crystal & symmetry & system & method & vacancy-induced change in total magnetic moment [μB] \\
\hline
Sr2MnSbO6 & I4/m & neutral O vacancy & r²SCAN+U & 2 \\
Sr2MnFeO6 & P63/mmc & neutral O vacancy & r²SCAN+U & 1.31 \\
monoclinic CdCa$_{3}$S$_{4}$ & C2/m, monoclinic & neutral Cd monovacancy (V$_{Cd}$) & r²SCAN+rVV10 & 0.00 \\
monoclinic V$_{2}$Si$_{2}$O$_{9}$ & Cm, monoclinic & neutral O monovacancy (v$_{O}$) & r2SCAN & 2 \\
CaNiO3 & P6322 & neutral O vacancy & r²SCAN+U & 0.00 \\
orthorhombic VAgK$_{2}$Se$_{4}$ & Fddd, orthorhombic & neutral Se monovacancy (v$_{Se}$) & r²SCAN+rVV10 & 0.00 \\
triclinic aluminum vanadate & P$\bar{1}$, triclinic & neutral O monovacancy (v$_{O}$) & r2SCAN & 2 \\
orthorhombic ZnCu$_{2}$Pt$_{3}$ & Cmmm, orthorhombic & neutral Zn monovacancy (V$_{Zn}$) & r2SCAN & 0.00 \\
tetragonal FeSr$_{2}$O$_{4}$ & I4/mmm, tetragonal & neutral O monovacancy (V$_{O}$) & r²SCAN+U & 2 \\
tetragonal CoRbO$_{2}$ & I$\bar{4}$2d, tetragonal & neutral O monovacancy (V$_{O}$) & r2SCAN & 0.00 \\
orthorhombic antimony selenide & - & neutral Se monovacancy (V$_{Se}$) & r²SCAN+rVV10 & 0.00 \\
chalcostibite-type copper antimony diselenide & - & neutral Se monovacancy (V$_{Se}$) & r²SCAN+rVV10 & 0.00 \\
orthorhombic Fe$_{2}$Sr$_{3}$O$_{5}$ & Immm, orthorhombic & neutral O monovacancy (V$_{O}$) & r²SCAN+U & 0.00 \\
tetragonal CoKO$_{2}$ & P4/nmm, tetragonal & neutral O monovacancy (V$_{O}$) & r²SCAN+U & 0.00 \\
sinhalite (AlMgBO$_{4}$) & - & neutral B monovacancy (V$_{B}$) & r2SCAN & 3 \\
Sr2CoNbO6 & Fm-3m & neutral O vacancy & r2SCAN & 0.00 \\